{"compound": "C6H10N2Na2O10S2Zn", "space_group": "P21/c", "method": "r2SCAN+rVV10", "average QTAIM atomic volume of S [Å3]": 5.0}
{"compound": "SnSbO4", "space_group": "Cmmm", "method": "r²SCAN", "average QTAIM atomic volume of Sn [Å3]": 10.5, "average QTAIM atomic volume of Sb [Å3]": 11.9, "average QTAIM atomic volume of O [Å3]": 13.5}